DFT results

At the r²SCAN level, Al on Si's site next to interstitial C in 4H-SiC (space group P63mc) (4H polytype, charge -1, Cs symmetry) shows a C–C bond length at the defect of 1.347 Å and a total spin moment m<sub>spin</sub> of 0 μ_B.
According to r²SCAN+rVV10, a C atom (bonded to 2 C and N) of intact adsorbed aniline on pristine α-Al<sub>2</sub>O<sub>3</sub>(0001) (0.73 nm⁻² coverage) has a r(C-C) of 1.39 Å, a C–N bond length of 1.44 Å and a height h above the top non-H atom of the adsorbate-free slab of 2.5 Å.